Simulation summary

NiGe4As2 (Pnma) by r2SCAN meta-GGA -> net spin moment 0.00 μB per atom
Yb2Au3Al5 (Cmc21) by r2SCAN meta-GGA -> net spin moment 0.00 μB per atom
PtO2 (P63mc) by HSE06+D3 -> net spin moment 0.00 μB per atom
Ti3Cr2Ge3 (P63/mcm) by GGA-PBEsol -> net spin moment 0.00 μB per atom
CsRbCdSiSe4 (C2/c) by r2SCAN+rVV10 -> net spin moment 0.00 μB per atom
Er7In9O24 (R-3) by r2SCAN meta-GGA (remark: 4f moments left out) -> net spin moment 0.00 μB per atom
Ba3Al2ThO8 (P21) by GGA-PBEsol -> net spin moment 0.00 μB per atom
K4Li2WNiAs4 (I222) by r2SCAN+rVV10 -> net spin moment 0.00 μB per atom
Lu7BiMo4O24 (C2) by r2SCAN+U -> net spin moment 0.00 μB per atom
V2Os6C (P-3m1) by r2SCAN meta-GGA -> net spin moment 0.00 μB per atom
SbSiSe3 (P-31m) by HSE06+D3 -> net spin moment 0.00 μB per atom
Hg3AlSn2F9 (C2/m) by B3LYP -> net spin moment 0.00 μB per atom
Na2VO3 (Cmc21) by r2SCAN+U (remark: the magnetic order is undecided) -> net spin moment 0.17 μB per atom
Co20Ga3B6 (Fm-3m) by r2SCAN meta-GGA -> net spin moment 0.81 μB per atom
Sb2TeSe2 (R3m) by r2SCAN+rVV10 -> net spin moment 0.00 μB per atom
Ca2Pd6B (Fm-3m) by r2SCAN meta-GGA -> net spin moment 0.00 μB per atom
Ba2HgPdO4 (P4/mmm) by r2SCAN+rVV10 -> net spin moment 0.00 μB per atom
Sc5Se4 (R-3m) by GGA-PBEsol (remark: the magnetic order is undecided) -> net spin moment 0.09 μB per atom
ordered Ge0.25Si0.75C (Pmc21) by HSE06 hybrid DFT -> net spin moment 0.00 μB per atom
BaSe2 (C2/c) by r2SCAN+rVV10 -> net spin moment 0.00 μB per atom
Ca2CrHf4V2Si3O24 (C2) by r2SCAN meta-GGA -> net spin moment 0.00 μB per atom
ZnIn2SnAs4 (I-42m) by rev-vdW-DF2 -> net spin moment 0.00 μB per atom
LiCuCl4 (P21/c) by r2SCAN+U+rVV10 -> net spin moment 0.00 μB per atom
Sr2Y4Cu2Fe2O13 (C2/c) by r2SCAN+U -> net spin moment 0.00 μB per atom
NiP3 (Im-3) by r2SCAN meta-GGA -> net spin moment 0.00 μB per atom
ordered SiAs0.5P0.5 (R3m) by r2SCAN+rVV10 -> net spin moment 0.00 μB per atom
CaTiO3 (Pna21) by r2SCAN meta-GGA -> net spin moment 0.00 μB per atom
Al3BO6 (Pnma) by HSE06 hybrid DFT -> net spin moment 0.00 μB per atom
Sc3Ga5 (Pnma) by r2SCAN meta-GGA -> net spin moment 0.00 μB per atom
HoCo2CuB2 (Cmmm) by r2SCAN meta-GGA (remark: 4f moments left out) -> net spin moment 0.00 μB per atom
Cs2CeO3 (Cmc21) by r2SCAN meta-GGA -> net spin moment 0.00 μB per atom
Ir2Al3 (I4/mmm) by vdW-DF-cx -> net spin moment 0.00 μB per atom